DFT results

formula; case; method; remark; transition level above valence band of amorphous In2O3 (+2/0) [eV]
interstitial O near the interface of amorphous HfO2 on amorphous In2O3; 1.0 Å into the amorphous In2O3 from interface 1, bonded to 1 Hf + 2 In at charge +2, bonded to 2 Hf + 2 In at charge -2; TASK; "one site in one model; the glass itself may hold the carrier; the defect moves or rebonds away from this site; not converged with the cell's size; the same calculation in HSE06 missed its lab check"; 0.37